Simulation summary

rev-vdW-DF2 gives MoO2Cl2* → MoOCl2* + O* on Cl-precovered, Si-terminated tetragonal MoSi2(112) (8.1 Cl/nm²) (surface cell area 1.24 nm²) (remark: the layer has a lower arrangement that the search missed; the surface itself rearranges; the layer rearranges into a higher form than its reference, and a lower one may exist; may include a further rebuilding of the surface) a Mo-O distance in the transition state (breaking bond) of 2.40 Å, a magnitude of the transition state's imaginary frequency (rigid slab) of 72 cm-1, a net Bader charge on the adsorbate in the transition state of -2.97 e and a zero-point correction to the forward barrier of -0.02 eV. rev-vdW-DF2 predicts that the elementary step Mo(NO)* + * → Mo* + NO* on Mo(321) has a Mo-O distance in the transition state (breaking bond) of 3.49 Å, a magnitude of the transition state's imaginary frequency (rigid slab) of 110 cm-1, a net Bader charge on the adsorbate in the transition state of -1.33 e and a zero-point correction to the forward barrier of 0.00 eV. rev-vdW-DF2 gives the reaction Mo(CO)* → Mo* + CO* on Si-terminated Mo3Si(110) (remark: an earlier saddle may be higher) a Mo-O distance in the transition state (breaking bond) of 2.65 Å, a magnitude of the transition state's imaginary frequency (rigid slab) of 61 cm-1, a net Bader charge on the adsorbate in the transition state of -0.26 e and a zero-point correction to the forward barrier of -0.01 eV. rev-vdW-DF2 predicts that the elementary step MoO2I2* + * → MoOI2* + O* on Mo5Si3(110) with Si termination (remark: it probably has a faster way to split) has a Mo-O distance in the transition state (breaking bond) of 2.39 Å, a magnitude of the transition state's imaginary frequency (rigid slab) of 204 cm-1, a net Bader charge on the adsorbate in the transition state of -2.50 e and a zero-point correction to the forward barrier of -0.01 eV. rev-vdW-DF2 predicts that the reaction MoOCl4* → MoCl4* + O* on Mo/N-terminated β-Mo2N(001) (remark: it probably has a faster way to split) has a Mo-O distance in the transition state (breaking bond) of 2.35 Å, a magnitude of the transition state's imaginary frequency (rigid slab) of 174 cm-1, a net Bader charge on the adsorbate in the transition state of -1.79 e and a zero-point correction to the forward barrier of -0.03 eV.